DFT results

compound  system  method  remark  result
low-cristobalite SiO<sub>2</sub>(101) carrying 4.9 single (Q³) SiOH groups per 100 Å²  reaction O-H* + GeH4 → O-GeH3* + H2 (first ligand exchange), 1.63 nm² supercell  transition-state theory on rev-vdW-DF2//r2SCAN+rVV10  r2SCAN+rVV10 missed its lab check on barriers  decadic logarithm of the unimolecular rate constant (s⁻¹) for reaction of the adsorbed complex at 300 °C -4.2
(0001) face of β-Si<sub>3</sub>N<sub>4</sub> bearing 6.0 NH<sub>2</sub> and 6.0 NH per 100 Å²  reaction N-H* + Pt(MeCp)Me3 → N-Pt(MeCp)Me2* + CH4 (first ligand exchange), 1.50 nm² supercell  transition-state theory on rev-vdW-DF2//r2SCAN+rVV10  r2SCAN+rVV10 missed its lab check on barriers  decadic logarithm of the unimolecular rate constant (s⁻¹) for reaction of the adsorbed complex at 100 °C -13.3; decadic logarithm of the unimolecular rate constant (s⁻¹) for reaction of the adsorbed complex at 200 °C -7.8; decadic logarithm of the unimolecular rate constant (s⁻¹) for reaction of the adsorbed complex at 300 °C -4.3; decadic logarithm of the unimolecular rate constant (s⁻¹) for reaction of the adsorbed complex at 400 °C -1.8
2×1-reconstructed Si(001) with all other surface sites terminated by H  reaction GeH3SiH3(g) → GeH2SiH3* + H* (dissociative adsorption) at the two atoms of one dimer (bare Si and bare Si), 2.36 nm² supercell  transition-state theory on rev-vdW-DF2//r2SCAN+rVV10  r2SCAN+rVV10 missed its lab check on barriers  decadic logarithm of the unimolecular rate constant (s⁻¹) for reaction of the adsorbed complex at 800 °C 11.3; decadic logarithm of the unimolecular rate constant (s⁻¹) for reaction of the adsorbed complex at 1000 °C 11.5
H-terminated Ge(111) (one H per surface Ge atom)  etch step (*Ge)GeBr3 → *GeBr + GeBr2(g) (GeBr2 leaving), 1.25 nm² surface cell  transition-state theory on rev-vdW-DF2//r2SCAN+rVV10  r2SCAN+rVV10 missed its lab check on barriers  base-10 logarithm of the rate constant k (s⁻¹) for crossing the activation barrier at 25 °C -0.8; base-10 logarithm of the rate constant k (s⁻¹) for crossing the activation barrier at 250 °C 5.0; base-10 logarithm of the rate constant k (s⁻¹) for crossing the activation barrier at 600 °C 8.1